DFT results

With r2SCAN, we obtain for VTaNbN3 (P3m1) (at 3 GPa) a cell volume per atom of 10.0 Å³ per atom.
Calculations on C<sub>8</sub>H<sub>6</sub>Te<sub>2</sub> (P2<sub>1</sub>/c) with r2SCAN+D4 yield a cell volume per atom of 13.6 Å³ per atom.